Calculated properties

NaLiSe2 (P-6m2) was studied in DFT (PBEsol), where its D<sub>calc</sub> equals 3.556 g/cm3, its mean nearest-neighbour distance equals 2.654 Å, its a-axis length equals 4.419 Å and its unit-cell parameter c equals 20.75 Å.